First-principles data

Al1 Ce1 Ni1 Si3 in Cmcm, #63 / r²SCAN / energy of mixing from CeNiAl4 and CeNiSi4 in the Cmcm structure -12.69 meV/atom
Al3 Ce2 Ni2 Si5 in Cm, #8 / LDA (remark: doubtful: it includes the strain energy of another functional's geometry) / energy of mixing from CeNiAl4 and CeNiSi4 in the Cmcm structure -41.81 meV/atom